Calculated properties

Q: What does optB86b-vdW give for Y6AsPS4 (space group C2/m)?
A: The electronic DOS in a window of about ±0.4 eV centered on the Fermi energy is 0.383 states/eV per atom.

Q: What does DFT (r2SCAN) give for Ag3AlAu3Ga2Y3 (space group Imm2, No. 44)?
A: The electronic DOS in a window of about ±0.4 eV centered on the Fermi energy is 0.352 states/eV per atom and the highest phonon frequency at q = 0 for the cell used in the calculation is 225.2 1/cm.

Task: estimate the DFT-LDA result for AlAsGaIn2N3 (space group Cm, No. 8).
Answer: electronic DOS in a window of about ±0.4 eV centered on the Fermi energy 0.137 states/eV per atom

Q: What does DFT (r2SCAN) give for HfTa3In8 (space group I4/mmm)?
A: The electronic DOS in a window of about ±0.4 eV centered on the Fermi energy is 0.417 states/eV per atom and the highest phonon frequency at q = 0 for the cell used in the calculation is 175.7 1/cm.

Q: What does DFT (PBEsol) give for InLuRu2Y2 (space group I4/mmm, No. 139)?
A: The electronic DOS in a window of about ±0.4 eV centered on the Fermi energy is 0.522 states/eV per atom, the VRH shear modulus G is 44.68 GPa, the E_Hill is 116.0 GPa, the highest phonon frequency at q = 0 for the cell used in the calculation is 212.4 1/cm, the excess enthalpy over a mechanical mixture of P4/mmm Y3Ru2In and P4/mmm Lu3Ru2In is 8.609 meV per atom and the isotropic Poisson ratio (VRH) is 0.298.

Q: What does r²SCAN+D3(BJ) give for Pd3S4SeTe (space group R3, No. 146)?
A: The electronic DOS in a window of about ±0.4 eV centered on the Fermi energy is 0.364 states/eV per atom and the highest phonon frequency at q = 0 for the cell used in the calculation is 298.4 1/cm.

Task: estimate the r²SCAN+rVV10 result for Al4Pb4Sc3Y (space group Cm, No. 8) (lattice fixed to that of YSc3Al4Ge4).
Answer: electronic DOS in a window of about ±0.4 eV centered on the Fermi energy 0.314 states/eV per atom

Task: estimate the DFT (r2SCAN) result for CuAl2-type NiTa2.
Answer: electronic DOS in a window of about ±0.4 eV centered on the Fermi energy 0.839 states/eV per atom and highest phonon frequency at q = 0 for the cell used in the calculation 345.9 1/cm

Task: estimate the hybrid DFT (HSE06) result for ScMnFe4 (space group F-43m).
Answer: electronic DOS in a window of about ±0.4 eV centered on the Fermi energy 0.608 states/eV per atom, spin polarization around the Fermi energy -51.10 % and maximum site-projected spin moment 4.195 μB

Task: estimate the r²SCAN-L result for Cu3Au-type Pt3Ti.
Answer: electronic DOS in a window of about ±0.4 eV centered on the Fermi energy 0.755 states/eV per atom

Q: What does DFT (PBEsol) give for CSi5Y8 (space group I-4, No. 82) ((001) biaxial strain, ε∥ = +2.4%, ε⊥ = 0)?
A: The electronic DOS in a window of about ±0.4 eV centered on the Fermi energy is 0.426 states/eV per atom, the energy relative to the unstrained structure is 15.09 meV per atom and the mean in-plane normal stress in the tension-positive convention is 4.233 GPa.

Q: What does DFT (r2SCAN) give for As3CuZr2 (space group P-4m2, No. 115)?
A: The electronic DOS in a window of about ±0.4 eV centered on the Fermi energy is 0.388 states/eV per atom and the highest phonon frequency at q = 0 for the cell used in the calculation is 251.1 1/cm.